Calculated properties

Within HSEsol, Pd$_{3}$Ni$_{3}$Ag$_{2}$AuSn$_{6}$ (#146) (-2% (10$\bar{1}$0) biaxial strain) is found to have a calculated band gap of 0.00 eV.